First-principles data

LiSr2Zn (space group Amm2, #38) (compare: mixture) was studied in RPBE against the same mixture relaxed again, where its RPBE energy relative to the mixture of competing phases equals 2 meV per atom.

Within r2SCAN meta-GGA, a (110) slab of Fe3C-type Pt3Si is found to have a surface formation energy of 1.6 J m⁻².

Y3GaSi3 (space group Imm2, #44) was studied in r2SCAN meta-GGA, where its cell volume per atom equals 21 Å³ per atom.

Within r2SCAN meta-GGA, Ti6ZnSn (space group Pm-3, #200) is found to have a crystal density of 5.73 g cm⁻³, a signed distance to the hull of all other phases (positive above) of 35 meV per atom, a cohesive energy of 4.31 eV atom⁻¹ and an electronic DOS g(E_F) of 1.06 per eV per atom.

Mg2CdZn2Se5 (space group Imm2, #44) was studied in r2SCAN+rVV10, where its hydrogenic donor binding energy equals 34.7 meV, its effective donor Bohr radius a_D equals 25.0 angstrom and its static relative permittivity ε_r screening a point charge equals 8.3.

Within r2SCAN meta-GGA, Ba2Nb5O9 (space group P4/mmm, #123) is found to have a formation enthalpy of -2.8 eV atom⁻¹.

Cd2PCl2 (space group P2_1/c, #14) was studied in r2SCAN+rVV10, where its crystal density equals 4.56 g cm⁻³, its signed distance to the hull of all other phases (positive above) equals 5 meV per atom and its cohesive energy equals 2.69 eV atom⁻¹.

Within r2SCAN meta-GGA, Y2Pd3Al5 (space group Ibam, #72) is found to have a bulk modulus K of 108 GPa.

The (12-31) surface of Ca3Ga3TaSi2O14 (space group P321) was studied in r2SCAN meta-GGA, where its surface formation energy equals 1.3 J m⁻².

Within r2SCAN meta-GGA, FeNi15Sb4 (space group P2_1/m, #11) (remark: the magnetic order is undecided) is found to have a net magnetic moment μ of 0.3 μB/atom.

Within r2SCAN meta-GGA, CoAl3 (space group P6_3/mmc, #194) is found to have a net magnetic moment μ of 0.0 μB/atom.

Within r2SCAN meta-GGA, Ti2NbZn (space group Fm-3m, #225) is found to have a cell volume per atom of 16 Å³ per atom.